First-principles data

hcp Au in P63/mmc
functional: MS2
D(E) averaged from about 0.4 eV below to about 0.4 eV above EF: 0.298 states/eV per atom

ZrPtSn in F-43m, -1.5% uniaxial strain along [001]
functional: WC
E_strain: 2.519 meV atom⁻¹
uniaxial normal stress (compression negative): -2.408 GPa